Computed values

When In₆NbTi₅ (Immm) is calculated with r2SCAN, the per-atom electron population of the occupied Ti(3d) states is 2.9, the titanium 3d band centre (filled states only, Fermi level at zero) is -1.38 eV, the per-atom electron population of the occupied Nb(4d) states is 4.5, the niobium 4d band centre (filled states only, Fermi level at zero) is -1.83 eV, the per-atom electron population of the occupied In(5s) states is 1.1 and the indium 5s band centre (filled states only, Fermi level at zero) is -6.41 eV.

We ran r2SCAN on Sc8Co2In (C2/m) and found that its per-atom electron population of the occupied Sc(3d) states is 1.8, its scandium 3d band centre (filled states only, Fermi level at zero) is -1.35 eV, its per-atom electron population of the occupied Co(3d) states is 7.9, its cobalt 3d band centre (filled states only, Fermi level at zero) is -1.96 eV, its per-atom electron population of the occupied In(5s) states is 1.3 and its indium 5s band centre (filled states only, Fermi level at zero) is -5.87 eV.